Calculated properties

[r2SCAN+rVV10 with HSE06 band edges] pentafluorophenylsilver (AgC6F5) (space group Cmcm, No. 63), F vacancy (VF), Wyckoff position 8g (0.24, 0.16, 0.25) (remark: further charges may be stable): unpaired electron number in the q = +1 state = 0.00, unpaired electron number in the q = 0 state = 1, unpaired electron number in the q = -1 state = 0.00
[r2SCAN with HSE06 band edges] Cs3ZnH5 (space group I4/mcm, No. 140), Al dopant on a Zn site (AlZn) (remark: further charges may be stable): unpaired electron number in the q = +1 state = 0.00, unpaired electron number in the q = 0 state = 1
[r2SCAN with HSE06 band edges] Be2SnGeAs4 (space group I-4), Fe on Sn's site (remark: further charges may be stable): unpaired electron number in the q = -1 state = 5, unpaired electron number in the q = -2 state = 4
[r2SCAN with HSE06 band edges] ScGeSbO6 (space group P42nm, No. 102), As dopant on a Ge site (AsGe): unpaired electron number in the q = +1 state = 0.00, unpaired electron number in the q = 0 state = 1, unpaired electron number in the q = -1 state = 0.00
[r2SCAN with HSE06 band edges] SrVO2(SeO3)F (space group Pbca), Sr vacancy: unpaired electron number in the q = +4 state = 0.00, unpaired electron number in the q = +1 state = 1, unpaired electron number in the q = 0 state = 0.00, unpaired electron number in the q = -1 state = 1, unpaired electron number in the q = -2 state = 0.00
[r2SCAN with HSE06 band edges] ordered In1.75Ga0.25O3 (space group C2/c, No. 15), In vacancy (VIn), Wyckoff position 4a (0, 0, 0): unpaired electron number in the q = -2 state = 1, unpaired electron number in the q = -3 state = 0.00
[r2SCAN with HSE06 band edges] olivine-type Mg2SiSe4, Li dopant on a Mg site (LiMg), Wyckoff site 4c, atomic coordinates 0.23, 0.25, 0.49 (remark: further charges may be stable): unpaired electron number in the q = 0 state = 1, unpaired electron number in the q = -1 state = 0.00
[r2SCAN with HSE06 band edges] lutetium pyrogermanate (Lu2Ge2O7) (space group P-1, No. 2), Lu vacancy (VLu), on the 2i (0.23, 0.45, 0.24) site (remark: further charges may be stable): unpaired electron number in the q = -3 state = 0.00